First-principles data

hafnium tin sulfide (Hf₂Sn₃S₁₀) (P3̄m1, trigonal)
functional: DFT (LDA)
remark: doubtful: it includes the strain energy of another functional's geometry
formation energy from the elements: -0.99 eV/atom

tungsten titanium molybdenum telluride (WTiMo₂Te₈) (Imm2, orthorhombic)
functional: PET-MAD-S 1.6 (machine-learned potential)
remark: doubtful: it includes the strain energy of another functional's geometry
formation energy from the elements: -0.36 eV/atom